First-principles data

With PBEsol, we obtain for the (110) surface of Fe5Pt4Pd (space group P4/mmm) (7.6 Å film) an average DOS within approximately ±0.2 eV of the Fermi level of 1.092 states/eV per atom, a spin polarisation in the vicinity of the Fermi level of -53.41 % and a largest local spin magnetic moment μ_spin of 3.158 μ_B. With SG4, we obtain for Te substituting for B in Cr2B (space group I4/mcm) (1 in 8) (remark: doubtful: it includes the strain energy of another functional's geometry) a ΔE_sub of 6.29 eV. With PBEsol, we obtain for AcAt3 (space group P63/m) (remark: without LO-TO splitting) a highest Γ-point phonon frequency of 90 cm⁻¹. Calculations on a neutral vacancy on the vanadium sublattice in AlPdV6 (space group Pm-3) (supercell size: 32 atoms, reference: pure elements) with MS-PBEl (remark: doubtful: it includes the strain energy of another functional's geometry) yield a defect formation energy of 2.43 eV. Calculations on Ag2CaLi2P2 (space group R-3m) with LDA yield an average DOS within approximately ±0.2 eV of the Fermi level of 0.115 states/eV per atom. With SevenNet-0 (machine-learned potential), we obtain for a Ge-for-Si substitution in andalusite (Al2SiO5) (substituted fraction x = 1/4) a ΔE_sub of 3.43 eV. Calculations on a P-for-O substitution (site 3 of 7) in Ti2Al2GeO9 (space group C2/m) (substituted fraction x = 1/18) with LDA (remark: doubtful: it includes the strain energy of another functional's geometry) yield a ΔE_sub of 5.10 eV. With HSE06+D3(BJ), we obtain for a S-for-Se substitution (site 7 of 8) in ordered Hf0.5Zr0.5SnSe4 (space group P3m1) (substituted fraction x = 1/32) a calculated largest E_g near the Fermi energy of 1.107 eV and a calculated occupied-unoccupied gap of 1.107 eV. Calculations on AlZnPS (11-20) (space group R3m) (thickness t = 13.4 Å) with HISS yield a conduction band minimum below the vacuum level of 3.71 eV. Calculations on the (110) surface of Pt7Sn3 (space group C2/m) (7.6 Å film) with rMS-RPBEl (remark: doubtful: it includes the strain energy of another functional's geometry) yield an E_surf of 1.42 J/m2. Calculations on a Co-for-Ti substitution in geikielite (TiMgO3) (substituted fraction x = 1/8) with HSE06 yield a calculated largest E_g near the Fermi energy of 2.560 eV, a calculated occupied-unoccupied gap of 2.560 eV, a total spin moment m_s of the cell of 5 μ_B and a largest local spin magnetic moment μ_spin of 3.324 μ_B. As measured, undoped TiMgO3 (geikielite, R-3) has a band gap of 3.7 eV. Calculations on Fe2Co (space group I4/mmm) with r2SCAN yield an average DOS within approximately ±0.2 eV of the Fermi level of 0.339 states/eV per atom, an average Fermi velocity of 6.125 10⁵ m/s, a spin polarisation in the vicinity of the Fermi level of -23.91 % and a largest local spin magnetic moment μ_spin of 2.941 μ_B. Calculations on a neutral Sc vacancy in ScCuB (space group Cmcm) (30-atom cell, from the pure elements) with r2SCAN+rVV10 (remark: doubtful: it includes the strain energy of another functional's geometry) yield a defect formation energy of 4.48 eV. With PET-OMat-S (machine-learned potential), we obtain for SnTiCo2Cu2Se8 (space group C2/m) a modulus of rigidity (Hill average) of 30.52 GPa, a VRH Young's modulus of 80.35 GPa, a highest Gamma-point phonon wavenumber of the calculated cell of 264.8 cm⁻¹, a ν_VRH of 0.316, a longitudinal wave speed c_L in a polycrystal of 4.327 km s⁻¹ and a transverse wave speed c_T in a polycrystalline solid of 2.244 km s⁻¹. Calculations on CrNb2Ta2N5 (110) (space group I4mm) (thickness t = 8.6 Å) with BEEF-vdW (remark: not the ground state; doubtful: it includes the strain energy of another functional's geometry) yield an E_surf of 1.21 J/m2. With HSE06+D3(BJ), we obtain for an I-for-Te substitution (site 1 of 3) in Pt2TiSe3Te3 (space group P3m1) (substituted fraction x = 1/12) (remark: doubtful) a largest local spin magnetic moment μ_spin of 0.529 μ_B. Calculations on neutral interstitial H in PdBa6N (space group C2/m) (supercell size: 32 atoms) with WC yield an average DOS within approximately ±0.4 eV of the Fermi level of 0.782 states/eV per atom. Calculations on FePtMn6 (space group P-6m2) with PET-OMat-S (machine-learned potential) yield a B_0 of 89 GPa. Calculations on SnAgMg (110) (space group F-43m) (thickness t = 9.1 Å) with LDA yield an E_vac − E_F of 4.54 eV. Calculations on FeMn4Hf5 (space group P4/mmm) with PBEsol yield a lowest zone-center optical phonon frequency (negative if imaginary) of 43.33 cm⁻¹. Calculations on Ni3Ti3GeSi2 (10-10) (space group P-62m) (thickness t = 15.8 Å) with MACE-MPA-0 (machine-learned potential) yield an E_surf of 2.60 J/m2. With AM05+U, we obtain for a Sr-for-vanadium substitution in scheelite-type VLuO4 (substituted fraction x = 1/8) a total spin moment m_s of the cell of 2.998 μ_B and a largest local spin magnetic moment μ_spin of 0.388 μ_B. With r2SCAN, we obtain for Sn2InAl2PtSr3 (space group Amm2) a formation enthalpy of -0.66 eV atom⁻¹. With PBEsol, we obtain for a neutral vacancy on the Se sublattice in ordered SnSe0.25Te0.75 (space group Cmmm) (supercell size: 32 atoms, reference: pure elements) a defect formation energy of 2.29 eV. With PBEsol, we obtain for CoFe6 (0001) (space group R-3m) (thickness t = 17.0 Å) a net magnetization of 2.29 μB per atom. With r2SCAN, we obtain for a Sn-for-Pb substitution in rock-salt PbTe (substituted fraction x = 1/16) an a-axis length of 6.527 Å, a mean dopant-site bond length (CN = 6) of 3.225 Å and a change in cell volume per atom of -0.417 %. With r2SCAN, we obtain for NaAgPbSe2 (space group P2/c) an orientationally averaged effective hole mass (harmonic average) of 0.576 mₑ. Calculations on Nb3TaBaO6 (space group I4/mmm) with PBEsol yield an average DOS within approximately ±0.4 eV of the Fermi level of 0.252 states/eV per atom and an enthalpy of mixing ΔH_mix from the P4/mmm end members BaNb4O6 and BaTa4O6 of -6.231 meV/atom. Calculations on ordered LiYI2.5Br1.5 (space group Cm) with r2SCAN+D3(BJ) yield a calculated band gap of 2.71 eV. With PBEsol, we obtain for InSc8S4 (101) (space group I4/m) (thickness t = 3.4 Å) a calculated band gap of 0.00 eV. With r2SCAN+D3(BJ), we obtain for Sc4GeO8 (100) (space group C2/m) (thickness t = 10.1 Å) a conduction band minimum below the vacuum level of 4.01 eV. With PET-OMAD-S+D3(BJ) (machine-learned potential), we obtain for Sn2SiN4 (space group Imma) an average volume per atom of 11.3 Å³/atom.